DFT results

Formula  Theory  Remark  Result
amorphous Al76Hf12Si12 oxide  r2SCAN+rVV10  a learned potential made the glass  specific heat capacity in the harmonic approximation at 100 K 0.180 J/g·K; specific heat capacity in the harmonic approximation at 150 K 0.311 J/g·K; specific heat capacity in the harmonic approximation at 200 K 0.426 J/g·K; specific heat capacity in the harmonic approximation at 250 K 0.521 J/g·K; specific heat capacity in the harmonic approximation at 300 K 0.596 J/g·K; specific heat capacity in the harmonic approximation at 400 K 0.701 J/g·K
amorphous Si62Al38 oxynitride with 15% N  r2SCAN+rVV10  a learned potential made the glass; the cells have voids  specific heat capacity in the harmonic approximation at 500 K 0.984 J/g·K; specific heat capacity in the harmonic approximation at 600 K 1.05 J/g·K
amorphous Si92N8 at 2.439 g/cm³  r2SCAN+rVV10  a learned potential made the glass  specific heat capacity in the harmonic approximation at 500 K 0.837 J/g·K; specific heat capacity in the harmonic approximation at 600 K 0.862 J/g·K
glassy GeTeSe (atomic ratio Ge:Te:Se = 34:15:51)  r2SCAN+rVV10  a learned potential made the glass  specific heat capacity in the harmonic approximation at 500 K 0.291 J/g·K; specific heat capacity in the harmonic approximation at 600 K 0.293 J/g·K
amorphous Al51Si37P12 oxide  r2SCAN+rVV10  a learned potential made the glass  specific heat capacity in the harmonic approximation at 500 K 0.985 J/g·K; specific heat capacity in the harmonic approximation at 600 K 1.05 J/g·K
amorphous W51Y20Pd17Al12  DFT (r2SCAN)  a learned potential made the glass; the alloy has partly unmixed  specific heat capacity in the harmonic approximation at 500 K 0.184 J/g·K; specific heat capacity in the harmonic approximation at 600 K 0.185 J/g·K
glassy Zr₁₉.₈La₁₃.₉Ba₂.₉O₆₃.₄  r2SCAN+rVV10  a learned potential made the glass  specific heat capacity in the harmonic approximation at 500 K 0.444 J/g·K; specific heat capacity in the harmonic approximation at 600 K 0.455 J/g·K
amorphous Al53Hf29Si18 oxide  r2SCAN+rVV10  a learned potential made the glass  specific heat capacity in the harmonic approximation at 100 K 0.160 J/g·K; specific heat capacity in the harmonic approximation at 150 K 0.258 J/g·K; specific heat capacity in the harmonic approximation at 200 K 0.341 J/g·K; specific heat capacity in the harmonic approximation at 250 K 0.409 J/g·K; specific heat capacity in the harmonic approximation at 300 K 0.462 J/g·K; specific heat capacity in the harmonic approximation at 400 K 0.536 J/g·K
glassy FeGeBC (atomic ratio Fe:Ge:B:C = 56:11:27:6)  DFT (r2SCAN)  a learned potential made the glass  specific heat capacity in the harmonic approximation at 500 K 0.535 J/g·K; specific heat capacity in the harmonic approximation at 600 K 0.547 J/g·K
glassy Hf–Al–O–N (22.4 at.% Hf, 19 at.% Al, 29.3 at.% O and 29.3 at.% N)  r2SCAN+rVV10  a learned potential made the glass  specific heat capacity in the harmonic approximation at 100 K 0.124 J/g·K; specific heat capacity in the harmonic approximation at 150 K 0.190 J/g·K; specific heat capacity in the harmonic approximation at 200 K 0.247 J/g·K; specific heat capacity in the harmonic approximation at 250 K 0.292 J/g·K; specific heat capacity in the harmonic approximation at 300 K 0.327 J/g·K; specific heat capacity in the harmonic approximation at 400 K 0.373 J/g·K
glassy SiC:H (17 at.% Si, 62 at.% C and 21 at.% H, density 2.788 g/cm³)  r2SCAN+rVV10  a learned potential made the glass; the glass is under strong stress  specific heat capacity in the harmonic approximation at 500 K 1.21 J/g·K; specific heat capacity in the harmonic approximation at 600 K 1.36 J/g·K
glassy Lu₁₇.₂Zr₁₆.₁Ta₂.₅O₆₄.₂  r2SCAN+rVV10  a learned potential made the glass  specific heat capacity in the harmonic approximation at 100 K 0.141 J/g·K; specific heat capacity in the harmonic approximation at 150 K 0.209 J/g·K; specific heat capacity in the harmonic approximation at 200 K 0.261 J/g·K; specific heat capacity in the harmonic approximation at 250 K 0.299 J/g·K; specific heat capacity in the harmonic approximation at 300 K 0.326 J/g·K; specific heat capacity in the harmonic approximation at 400 K 0.360 J/g·K
glassy Si₂₂.₉Mg₁₀.₅Al₄.₁O₆₂.₅  r2SCAN+rVV10  a learned potential made the glass  specific heat capacity in the harmonic approximation at 100 K 0.270 J/g·K; specific heat capacity in the harmonic approximation at 150 K 0.436 J/g·K; specific heat capacity in the harmonic approximation at 200 K 0.574 J/g·K; specific heat capacity in the harmonic approximation at 250 K 0.687 J/g·K; specific heat capacity in the harmonic approximation at 300 K 0.779 J/g·K; specific heat capacity in the harmonic approximation at 400 K 0.914 J/g·K
glassy Si₁₇.₇Ti₈.₈La₅.₇Sr₃.₂O₆₄.₇  r2SCAN+rVV10  a learned potential made the glass  specific heat capacity in the harmonic approximation at 500 K 0.693 J/g·K; specific heat capacity in the harmonic approximation at 600 K 0.727 J/g·K
melt-quenched amorphous CoTaB (atomic ratio Co:Ta:B = 77:16:7)  DFT (r2SCAN)  a learned potential made the glass  specific heat capacity in the harmonic approximation at 500 K 0.320 J/g·K; specific heat capacity in the harmonic approximation at 600 K 0.324 J/g·K
glassy Si₂₄.₂Ba₁₃.₆O₆₂.₁  r2SCAN+rVV10  a learned potential made the glass  specific heat capacity in the harmonic approximation at 500 K 0.583 J/g·K; specific heat capacity in the harmonic approximation at 600 K 0.613 J/g·K
glassy Pb₁₉Te₂₀.₆O₆₀.₃  r2SCAN+rVV10  a learned potential made the glass  specific heat capacity in the harmonic approximation at 100 K 0.161 J/g·K; specific heat capacity in the harmonic approximation at 150 K 0.204 J/g·K; specific heat capacity in the harmonic approximation at 200 K 0.235 J/g·K; specific heat capacity in the harmonic approximation at 250 K 0.257 J/g·K; specific heat capacity in the harmonic approximation at 300 K 0.273 J/g·K; specific heat capacity in the harmonic approximation at 400 K 0.294 J/g·K
glassy AsTeSe (atomic ratio As:Te:Se = 23:16:61)  r2SCAN+rVV10  a learned potential made the glass  specific heat capacity in the harmonic approximation at 500 K 0.286 J/g·K; specific heat capacity in the harmonic approximation at 600 K 0.287 J/g·K
amorphous Ge30In29Sn29Zn12 oxide  r2SCAN+rVV10  a learned potential made the glass  specific heat capacity in the harmonic approximation at 100 K 0.179 J/g·K; specific heat capacity in the harmonic approximation at 150 K 0.261 J/g·K; specific heat capacity in the harmonic approximation at 200 K 0.325 J/g·K; specific heat capacity in the harmonic approximation at 250 K 0.373 J/g·K; specific heat capacity in the harmonic approximation at 300 K 0.409 J/g·K; specific heat capacity in the harmonic approximation at 400 K 0.456 J/g·K
glassy SiN₀.₂₃₅ (density 2.289 g/cm³)  r2SCAN+rVV10  a learned potential made the glass  specific heat capacity in the harmonic approximation at 100 K 0.273 J/g·K; specific heat capacity in the harmonic approximation at 150 K 0.445 J/g·K; specific heat capacity in the harmonic approximation at 200 K 0.574 J/g·K; specific heat capacity in the harmonic approximation at 250 K 0.667 J/g·K; specific heat capacity in the harmonic approximation at 300 K 0.734 J/g·K; specific heat capacity in the harmonic approximation at 400 K 0.820 J/g·K
amorphous Si59B29Al7Ba5 oxide  r2SCAN+rVV10  a learned potential made the glass  specific heat capacity in the harmonic approximation at 500 K 0.932 J/g·K; specific heat capacity in the harmonic approximation at 600 K 0.997 J/g·K
glassy C:H (78 at.% C and 22 at.% H, density 1.914 g/cm³)  r2SCAN+rVV10  a learned potential made the glass  specific heat capacity in the harmonic approximation at 100 K 0.181 J/g·K; specific heat capacity in the harmonic approximation at 150 K 0.344 J/g·K; specific heat capacity in the harmonic approximation at 200 K 0.521 J/g·K; specific heat capacity in the harmonic approximation at 250 K 0.703 J/g·K; specific heat capacity in the harmonic approximation at 300 K 0.880 J/g·K; specific heat capacity in the harmonic approximation at 400 K 1.20 J/g·K
glassy Ta₁₉.₁Y₇.₁Al₆.₁O₆₇.₆  r2SCAN+rVV10  a learned potential made the glass  specific heat capacity in the harmonic approximation at 500 K 0.409 J/g·K; specific heat capacity in the harmonic approximation at 600 K 0.424 J/g·K
amorphous Zn60Ge20W20 oxide  r2SCAN+rVV10  a learned potential made the glass  specific heat capacity in the harmonic approximation at 100 K 0.202 J/g·K; specific heat capacity in the harmonic approximation at 150 K 0.283 J/g·K; specific heat capacity in the harmonic approximation at 200 K 0.343 J/g·K; specific heat capacity in the harmonic approximation at 250 K 0.388 J/g·K; specific heat capacity in the harmonic approximation at 300 K 0.422 J/g·K; specific heat capacity in the harmonic approximation at 400 K 0.467 J/g·K